We ran DFT-r2SCAN on CdAl4As4Se (No. 160) and found that its E_f is -0.6 eV atom⁻¹.